Simulation summary

formula; symmetry; theory; result
ordered Hg0.5Zn0.5S; Pna2_1; r²SCAN; "mean on-site force constant Φ_ii of Hg 69 N/m; mean on-site force constant Φ_ii of Zn 105 N/m; mean on-site force constant Φ_ii of S 132 N/m"
Ba1 O8 S2 V1; R-3; r²SCAN+U; "mean on-site force constant Φ_ii of Ba 79 N/m; mean on-site force constant Φ_ii of V 211 N/m; mean on-site force constant Φ_ii of S 1239 N/m; mean on-site force constant Φ_ii of O 363 N/m"
Bi1 O4 Y1; C2/c; r²SCAN; "mean on-site force constant Φ_ii of Y 207 N/m; mean on-site force constant Φ_ii of Bi 429 N/m; mean on-site force constant Φ_ii of O 179 N/m"
As1 Ca1 Mg2 P1; P3m1; r²SCAN; "mean on-site force constant Φ_ii of Ca 66 N/m; mean on-site force constant Φ_ii of Mg 96 N/m; mean on-site force constant Φ_ii of As 120 N/m; mean on-site force constant Φ_ii of P 116 N/m"
BiCu3S4; I-42m; r²SCAN; "mean on-site force constant Φ_ii of Bi 138 N/m; mean on-site force constant Φ_ii of Cu 75 N/m; mean on-site force constant Φ_ii of S 115 N/m"
ordered Mg0.5Cd0.5O; R-3m; r²SCAN; "mean on-site force constant Φ_ii of Mg 141 N/m; mean on-site force constant Φ_ii of Cd 156 N/m; mean on-site force constant Φ_ii of O 144 N/m"
B3 Cs1 O9 Zn4; P2/c; r²SCAN; "mean on-site force constant Φ_ii of Cs 38 N/m; mean on-site force constant Φ_ii of Zn 194 N/m; mean on-site force constant Φ_ii of B 615 N/m; mean on-site force constant Φ_ii of O 336 N/m"
Sn2 Te5; C2/m; r²SCAN+rVV10; "mean on-site force constant Φ_ii of Sn 83 N/m; mean on-site force constant Φ_ii of Te 70 N/m"
Ba2Bi2O5; P21/c; r²SCAN; "mean on-site force constant Φ_ii of Ba 94 N/m; mean on-site force constant Φ_ii of Bi 269 N/m; mean on-site force constant Φ_ii of O 122 N/m"
Hf1 Mo1 O6 Ta1; P-31c; r²SCAN+U; "mean on-site force constant Φ_ii of Hf 369 N/m; mean on-site force constant Φ_ii of Ta 488 N/m; mean on-site force constant Φ_ii of Mo 283 N/m; mean on-site force constant Φ_ii of O 222 N/m"
monoclinic LiErO2; -; r²SCAN; "mean on-site force constant Φ_ii of Li 68 N/m; mean on-site force constant Φ_ii of Er 284 N/m; mean on-site force constant Φ_ii of O 171 N/m"
Al2 Se3; Cc; r²SCAN; "mean on-site force constant Φ_ii of Al 170 N/m; mean on-site force constant Φ_ii of Se 136 N/m"
fluorite-type CoSi2; -; r²SCAN; "mean on-site force constant Φ_ii of Co 244 N/m; mean on-site force constant Φ_ii of Si 174 N/m"
Ca2Ti2SnO8; C2/m; r²SCAN; "mean on-site force constant Φ_ii of Ca 135 N/m; mean on-site force constant Φ_ii of Ti 349 N/m; mean on-site force constant Φ_ii of Sn 445 N/m; mean on-site force constant Φ_ii of O 203 N/m"
B2 Ba2 S6 Sr1; C2/m; r²SCAN+rVV10; "mean on-site force constant Φ_ii of Ba 53 N/m; mean on-site force constant Φ_ii of Sr 99 N/m; mean on-site force constant Φ_ii of B 291 N/m; mean on-site force constant Φ_ii of S 151 N/m"
O6 Pt1 Sr3 Zn1; R-3c; r²SCAN; "mean on-site force constant Φ_ii of Sr 124 N/m; mean on-site force constant Φ_ii of Zn 106 N/m; mean on-site force constant Φ_ii of Pt 717 N/m; mean on-site force constant Φ_ii of O 168 N/m"
double perovskite Sr2YOsO6; -; r²SCAN; "mean on-site force constant Φ_ii of Sr 97 N/m; mean on-site force constant Φ_ii of Y 268 N/m; mean on-site force constant Φ_ii of Os 640 N/m; mean on-site force constant Φ_ii of O 185 N/m"
SrRuO4; I41/amd; r²SCAN; "mean on-site force constant Φ_ii of Sr 108 N/m; mean on-site force constant Φ_ii of Ru 690 N/m; mean on-site force constant Φ_ii of O 218 N/m"
chalcopyrite ZnSiAs2; -; r²SCAN; "mean on-site force constant Φ_ii of Zn 108 N/m; mean on-site force constant Φ_ii of Si 211 N/m; mean on-site force constant Φ_ii of As 184 N/m"
B2 Ca1 O6 Pd1; R-3; r²SCAN; "mean on-site force constant Φ_ii of Ca 125 N/m; mean on-site force constant Φ_ii of Pd 626 N/m; mean on-site force constant Φ_ii of B 592 N/m; mean on-site force constant Φ_ii of O 344 N/m"
Fe1 O8 Ru1 Sr4; Cmmm; r²SCAN+U; "mean on-site force constant Φ_ii of Sr 111 N/m; mean on-site force constant Φ_ii of Fe 244 N/m; mean on-site force constant Φ_ii of Ru 590 N/m; mean on-site force constant Φ_ii of O 161 N/m"
Cu2 Mn1 Te4 Zn1; I-42m; r²SCAN+rVV10; "mean on-site force constant Φ_ii of Cu 82 N/m; mean on-site force constant Φ_ii of Zn 81 N/m; mean on-site force constant Φ_ii of Mn 108 N/m; mean on-site force constant Φ_ii of Te 112 N/m"
Mg1 Mn2 Te4; Fd-3m; r²SCAN+rVV10; "mean on-site force constant Φ_ii of Mg 79 N/m; mean on-site force constant Φ_ii of Mn 87 N/m; mean on-site force constant Φ_ii of Te 80 N/m"
Ba1 Ir1 Mn1 O6; P312; r²SCAN+U; "mean on-site force constant Φ_ii of Ba 81 N/m; mean on-site force constant Φ_ii of Mn 412 N/m; mean on-site force constant Φ_ii of Ir 720 N/m; mean on-site force constant Φ_ii of O 218 N/m"
La6NbO12; R-3; r²SCAN; "mean on-site force constant Φ_ii of La 146 N/m; mean on-site force constant Φ_ii of Nb 273 N/m; mean on-site force constant Φ_ii of O 117 N/m"
Al1 Bi2 Ni1 O6; R3; r²SCAN+U; "mean on-site force constant Φ_ii of Bi 196 N/m; mean on-site force constant Φ_ii of Ni 194 N/m; mean on-site force constant Φ_ii of Al 259 N/m; mean on-site force constant Φ_ii of O 164 N/m"
Br3 Cu1 K2; Pnma; r²SCAN+rVV10; "mean on-site force constant Φ_ii of K 31 N/m; mean on-site force constant Φ_ii of Cu 42 N/m; mean on-site force constant Φ_ii of Br 51 N/m"
CrP2Se6; R3; r²SCAN+rVV10; "mean on-site force constant Φ_ii of Cr 142 N/m; mean on-site force constant Φ_ii of P 261 N/m; mean on-site force constant Φ_ii of Se 110 N/m"
BiS2; C2/m; r²SCAN+rVV10; "mean on-site force constant Φ_ii of Bi 104 N/m; mean on-site force constant Φ_ii of S 105 N/m"
orthorhombic CaCl2; Pnnm; r²SCAN+rVV10; "mean on-site force constant Φ_ii of Ca 95 N/m; mean on-site force constant Φ_ii of Cl 57 N/m"
B1 Cs1 F4; Pnma; r²SCAN; "mean on-site force constant Φ_ii of Cs 34 N/m; mean on-site force constant Φ_ii of B 595 N/m; mean on-site force constant Φ_ii of F 214 N/m"
MgB4O7; Cmcm; r²SCAN; "mean on-site force constant Φ_ii of Mg 173 N/m; mean on-site force constant Φ_ii of B 512 N/m; mean on-site force constant Φ_ii of O 431 N/m"